r2SCAN+rVV10 run on bilayer of BiTeI (Te-Bi-I from the bottom) with its upper layer shifted 5/6 of the cell's long diagonal from AbC CbA stacking, sites lettered from the bottom, anions in capitals, AbC AcB is at 1/3 (remark: not checked against measurements) finished: E_tot − E_tot(AbC AcB stacking) = 56.73 meV per unit cell, vertical separation between the closest atomic planes of neighboring layers = 3.776 angstrom, electrostatic potential difference (vacuum above minus vacuum below) = -761.8 mV
r2SCAN+rVV10 run on AbC CbA-derived HfSSe/ZrS2 bilayer with the upper HfSSe layer translated by 5/6 of the long diagonal, S-Hf-Se from the bottom, site labels read bottom to top with capitals for anions, layers strained to one common lattice, AbC AcB stacking at 1/3 (remark: not checked against measurements) finished: E_tot − E_tot(AbC AcB stacking) = 38.23 meV per unit cell, vertical separation between the closest atomic planes of neighboring layers = 3.359 angstrom, electrostatic potential difference (vacuum above minus vacuum below) = -27.7 mV
r2SCAN+rVV10 run on 180°-twisted MgI2 bilayer with AbC CbA stacking, stacking written from the bottom layer up, anion sites capitalized (remark: not checked against measurements) finished: E_tot − E_tot(AbC AcB stacking) = 63.00 meV per unit cell, vertical separation between the closest atomic planes of neighboring layers = 4.257 angstrom